With DFT (PBEsol), we obtain for MnCoCSe in Pmn21, No. 31 an energy of formation of 0.07 eV/atom.
Calculations on ZrHf2Sr3O9 in P4/mmm, No. 123 with SCAN (remark: doubtful: it includes the strain energy of another functional's geometry) yield an energy of formation of -3.70 eV/atom.